First-principles data

- MgMn2Rh3 (P4/mmm): PBEsol E_f -0.2 eV atom⁻¹
- NaAlSnPbO6 (R3): mBEEF calculated minimum direct energy gap 1.424 eV
- TiPt8 (I4/mmm, no. 139): PET-OMat-S (machine-learned potential) E_f -0.5 eV atom⁻¹
- SrAu2Zn2 (P4/nmm, no. 129): HSE06 E_f -0.5 eV atom⁻¹
- Sc5As4S (I4/mmm, no. 139): HSE06 DOS within ~0.2 eV of E_F 0.184 states/eV per atom
- W3Sn (Pm-3n, no. 223): PBEsol B_0 262 GPa
- NbWPtCu (Pmm2, no. 25): MS-B86bl DOS within ~0.2 eV of E_F 0.688 states/eV per atom, mean carrier speed at the Fermi energy 3.883 10⁵ m/s
- InB3AsSb3 (Amm2, no. 38): LDA E_f 0.4 eV atom⁻¹
- Ta3W2Mo (Cmmm), +1% biaxial strain in the (100) plane, other dimensions held: EAM (force field) energy relative to the unstrained structure 5.387 meV/atom, mean in-plane stress σ_∥ (positive = tensile) 5.046 GPa
- FeRh4ZnCd2 (P4/mmm): PBEsol (remark: not the ground state) DOS within ~0.2 eV of E_F 0.721 states/eV per atom, spin polarization P close to the Fermi level 8.65 %, maximum atom-resolved spin moment 3.202 Bohr magnetons, E_MAE (easy axis > 0) -0.038 meV/atom, magnetocrystalline anisotropy energy per unit volume (positive values favor an easy axis) -0.421 MJ/m³, local orbital moment on the most magnetic species 0.081 Bohr magnetons
- CaCoGe (Pnma), at 6 GPa: PBEsol mean atomic volume 16 Å^3/atom
- CuNi2InSb (P3m1): r2SCAN+rVV10 E_f -0.1 eV atom⁻¹